[MS-PBEl] tetragonal ScTa2In4 (space group #139): density of states within about 0.2 eV of the Fermi level = 0.464 states/eV per atom
[PBEsol+D3(BJ)] cubic NpSe (space group #221): computed band gap = 0.0 eV